First-principles data

formula, space group, functional, result
C8H24Br2N4, P21/c, r2SCAN+rVV10, bromine 4p occupation number per atom 5.7; Br 4p-band center vs. VBM (occupied states) -0.59 eV
Ba3AgAl, No. 11, r2SCAN, barium 5p occupation number per atom 6.0; normalized first moment of the occupied Ba 5p projected density of states about E_F -14.44 eV; silver 4d occupation number per atom 9.9; normalized first moment of the occupied Ag 4d projected density of states about E_F -4.77 eV; aluminum 3p occupation number per atom 2.9; normalized first moment of the occupied Al 3p projected density of states about E_F -1.46 eV
hexagonal Laves phase HoOs2, -, r2SCAN, holmium 5d occupation number per atom 2.2; normalized first moment of the occupied Ho 5d projected density of states about E_F -2.76 eV; osmium 5d occupation number per atom 6.9; normalized first moment of the occupied Os 5d projected density of states about E_F -3.06 eV
ScZrC, No. 12, r2SCAN, scandium 3d occupation number per atom 1.7; normalized first moment of the occupied Sc 3d projected density of states about E_F -1.75 eV; zirconium 4d occupation number per atom 2.9; normalized first moment of the occupied Zr 4d projected density of states about E_F -2.03 eV; carbon 2p occupation number per atom 3.4; normalized first moment of the occupied C 2p projected density of states about E_F -2.78 eV